r2SCAN gives the Sr-Ni-Sn compound SrNiSn3 in Fmm2, #42 a lattice constant a of 6.687 Å, a lattice parameter b of 6.696 Å, a c-axis length of 10.96 Å, a density ρ of 6.800 g/cm3, a mean nearest-neighbor separation of 2.708 Å and a mean shortest distance from Sn to any other atom of 2.541 Å.

PBEsol+D3(BJ) predicts that LaFBr2 in P63/mmc (+1.5% uniaxial strain along [11-20]) (remark: doubtful: it relaxed to a cell whose proportions differ from the given one's by over 8%) has a strain energy of 1.359 meV atom⁻¹ and a uniaxial stress (tension positive) of 1.134 GPa.

PBEsol gives α-B in R-3m (remark: without LO-TO splitting) an ω_max(Γ) of 1183 cm⁻¹.

TPSS gives C15 Laves phase TaV2 (remark: doubtful: it includes the strain energy of another functional's geometry) a ΔEf of -0.1 eV/atom.

HSE06 gives SrAg2Te2 in I4/mmm a ΔEf of -0.8 eV/atom.

HSE06 gives the La-Os-Pd compound La2OsPd in Amm2, #38 a calculated VBM–CBM gap of 0.0 eV.

PET-OMat-S (machine-learned potential) gives Ta2W2Cu in I4/mmm a VRH shear modulus G of 71.51 GPa, an isotropic Young's modulus in the Voigt–Reuss–Hill (VRH) scheme of 193.8 GPa, an elastic constant C11 of 309.5 GPa, an elastic constant C12 of 195.2 GPa, an elastic constant C13 of 188.0 GPa and an elastic constant C33 of 260.6 GPa.

PBEsol+DMFT gives Zr4Ti4Si3Ge in I4mm, #107 a largest local d moment surviving at long times in the paramagnet of 0.305 μB, a largest instantaneous d-shell moment m_inst of 1.659 μB and a quasi-particle mass in units of the bare band mass of 1.260.

PET-OMAD-S (machine-learned potential) gives InGaAl2P4 (indium gallium aluminum phosphide) in P-42m, #111 (remark: without LO-TO splitting) an ω_max(Γ) of 416 cm⁻¹.

BEEF-vdW gives NaMnSe2 in I-4m2 a volume per atom of 24 Å³/atom.

SevenNet-l3i5 (machine-learned potential) gives YRhNiB2C in I-4m2 a ΔEf of -0.6 eV/atom.

HSE06 predicts that Mg3Pb4S7 (magnesium lead sulfide) in R-3m, #166 (under uniaxial strain of +2.25% in the [0001] direction, other dimensions fixed) has a calculated VBM–CBM gap of 0.4 eV.

PBEsol gives YTi2Rh3 in P4/mmm a volume per atom of 16 Å³/atom.

PBEsol gives Hf3TaN4 (hafnium tantalum nitride) in Pmm2, #25 (uniaxial [100] strain of +0.75%) an electron-phonon coupling constant λ of 0.421 and an electron mean free path (EMFP) at 300 K of 7.107 nm.

PBEsol predicts that CaPbF6 (calcium lead fluoride) in R-3, #148 has a mean high-frequency relative permittivity of 2.981, a long-wavelength index of refraction (isotropic average) of 1.727 and an optical anisotropy Δn (ne − no) of 0.112.

HSE06 predicts that ScInN2 (scandium indium nitride) in I4_1/amd, #141 (-0.75% (001) biaxial strain) has a calculated VBM–CBM gap of 2.4 eV.

EV93 predicts that BeAg2SiS4 in I-4, #82 has a reciprocal of the direction-averaged inverse hole effective mass of 1.057 m0.

MACE-MPA-0 (machine-learned potential) gives Ti3TaN (titanium tantalum nitride) in Pm-3m, #221 (remark: without LO-TO splitting) an ω_max(Γ) of 459 cm⁻¹.

vdW-DF3-opt2 gives BSe in Fmm2, #42 (remark: doubtful: it includes the strain energy of another functional's geometry) an E − E(R-3m) of 18.74 meV atom⁻¹.

PBEsol+DMFT predicts that MoCoAl2 in P4/mmm (remark: not the ground state) has a largest local d moment surviving at long times in the paramagnet of 0.454 μB, a largest instantaneous d-shell moment m_inst of 1.695 μB and a quasi-particle mass in units of the bare band mass of 1.557.

r2SCAN gives cubic LaFeO3 in Pm-3m, #221 a net magnetic moment μ of 0.8 Bohr magnetons per atom. Experimentally, LaFeO3 (orthorhombic perovskite, Pnma) has a saturation moment per atom of 0.0088 μB (single crystal, in a saturating field, weak ferromagnetic moment of canted antiferromagnet, bulk).

rVV10 predicts that InGaSTe in P-3m1, #164 (remark: without LO-TO splitting) has an ω_max(Γ) of 249 cm⁻¹.

r2SCAN gives SrLaAg2P2 (strontium lanthanum silver phosphide) in P-3m1, #164 a room-temperature resistivity of 78 uOhm cm.

PBEsol predicts that Ba2ZnO3 in Immm has a min. optical phonon freq. at Γ (imag. as negative) of -203.0 cm⁻¹, a mean high-frequency relative permittivity of 5.040 and a long-wavelength index of refraction (isotropic average) of 2.245.